rev-vdW-DF2 run on O2* on Rh(111) with C5H5 preadsorbed at 1.9 nm⁻², 1.57 nm² cell finished: closest O(ads)–Rh(surf) contact = 1.99 angstrom, d(O–O) in the adsorbate = 1.45 angstrom